Simulation summary

Crystal & Symmetry & Method & Remark & Highest zone-center phonon [cm⁻¹] \\
\hline
Ga4AlP5 & I-4m2 & r²SCAN & without LO-TO splitting & 464 \\